| crystal | case | method | remark | binding energy offset of the zinc 2p3/2 photoemission peak from the substrate's own peak [eV] |
|---|---|---|---|---|
| bare wurtzite ZnO(10-10) | surface Zn atom (bonded to 3 O, and to F of the adsorbate; level with the adsorbate-free surface's top heavy atom; Zn-O 1.89 to 2.02 Å, Zn-adsorbate F 2.07 Å) beside reacted HF (split into F (on Zn) and H (on O)), coverage 0.75 per nm² | PBEsol ΔSCF on r²SCAN+rVV10 geometries | its lab check passed, but had no case like this; other products may be lower | 0.27 |